[r2SCAN] ErZn2 [Imma]: Drude plasma frequency calculated with r2SCAN = 4.39 eV, electrical resistivity of a square nanowire 8 nm wide at 300 K (r2SCAN) = 32.5 μΩ-cm, r2SCAN electron-phonon resistivity at 77 K in the Ziman approximation = 5.53 μΩ-cm, r2SCAN Drude scattering time τ at 300 K = 9.0 fs, phonon-limited temperature coefficient of resistivity α (r2SCAN, 300 K) = 0.348 % per K, resistivity ratio of the least conductive to the most conductive direction at the r2SCAN level = 1.67
[r2SCAN] CaGa2S4 (111) [P2_1/c] (remark: perhaps lowered by a distortion): E_surf = 0.57 J m-2
[r2SCAN] KSrLaWO6 [P4_2/nnm]: heat of formation = -2.88 eV atom⁻¹
[r2SCAN+rVV10] CsPbPS4 (210) [Pnma]: E_surf = 0.27 J m-2
[HSE06 with spin-orbit coupling where it matters, at 300 K] CuGeAsS [Pca21], carriers: electrons: m*_DOS,e (HSE06) = 1.19 m0
[r2SCAN] BaSnGe3O9 [P-6c2]: bulk modulus K = 103 GPa
[DD-RSH-CAM with spin-orbit coupling] CuGa2AsS2 [I-4m2]: calculated DD-RSH-CAM minimum direct gap minus fundamental gap = 0.00 eV
[Boltzmann equation in r2SCAN+rVV10] SrSc2S4 [Pnma]: Wigner coherence term as a fraction of the total lattice thermal conductivity at 300 K (r2SCAN, Boltzmann transport) = 7.57 %, κph anisotropy ratio (max/min, 300 K, r2SCAN-BTE) = 2.16, minimum over directions of the lattice thermal conductivity κl at 300 K from r2SCAN Boltzmann transport = 3.01 W/(m·K), mean relative phonon linewidth at 300 K (BTE, r2SCAN) = 1.27 %, r2SCAN BTE lattice thermal conductivity at 300 K, averaged over x, y and z = 4.21 W/(m·K)
[strained cells' levels (r2SCAN, without spin-orbit coupling)] Ag2ZnSiTe4 [I-4]: deformation potential Ξ of the conduction band = 5.6 eV
[r2SCAN] Ca3Zn [Cmcm], (021) surface: E_surf = 0.57 J m-2
[r2SCAN] Hg2GeSiAs4 [I-4]: magnetization M = 0.00 μB per atom
[HSE06] LiCaBi [Pnma]: calculated smallest direct band-gap energy Eg,dir = 0.99 eV